| crystal | functional | remark | E_a for hopping on the upper terrace [eV] | step-edge diffusion barrier (hopping along the step's foot) [eV] | interlayer hopping barrier E_a, upper step edge → lower terrace [eV] | Ehrlich–Schwöbel barrier via hopping (saddle-point energy at the step minus that on the terrace) [eV] | step-down diffusion barrier via atomic exchange, relative to the upper-edge site [eV] | ESB for descent by exchange (descent transition state relative to terrace transition state) [eV] |
|---|---|---|---|---|---|---|---|---|
| single Al adatom at an Sb-substituted A-type step of Al(111), with every second edge atom replaced by Sb | PBEsol | the same calculation in r2SCAN+rVV10 missed its lab check on barriers; the adatom is metastable, as it's lower once it enters or rearranges the surface; the added element's arrangement is assumed | 0.054 | 0.240 | 0.481 | 0.582 | 0.039 | 0.139 |